rVV10 run on ordered WS1.4Se0.6 [Cm], freestanding sheet, 1 layer thick (remark: doubtful) finished: ionization potential (IP) = 5.54 eV
r²SCAN run on Nb6IrAu [Pm-3] finished: K_0 = 214 GPa
r²SCAN run on Ti2AgAl3 [Cmmm] finished: calculated VBM–CBM gap = 0.00 eV
r²SCAN run on Zr2Ag3PdSn2 [Pn-3m] finished: density = 9.221 g/cm^3, average nearest-neighbor distance = 2.918 Å, a = 6.739 Å, average bond length from Pd to its 8 closest atoms = 2.918 Å, average bond length from Ag to its 8 closest atoms = 2.918 Å
HSE06 run on BaPd2Sn2(100) surface [P4/nmm], t_film = 7.1 Å finished: workfunction = 3.48 eV
PBEsol run on C49 titanium disilicide, substitutional cadmium on the silicon site (12-fold site), substituted fraction x = 1/20 finished: ΔE_sub = 1.60 eV
r²SCAN run on YGe2NbO8 [I-4m2], substitutional antimony on the germanium site (site 1 of 2), substituted fraction x = 1/6 finished: a = 6.812 Å, lattice constant c = 6.344 Å, mean dopant-site bond length (CN = 4) = 1.941 Å, ΔV/V (per-atom volumes) = 2.824 %
B1WC run on Rb2CdNiF6 [Fm-3m] (remark: not the ground state) finished: V/N = 15.0 Å3/atom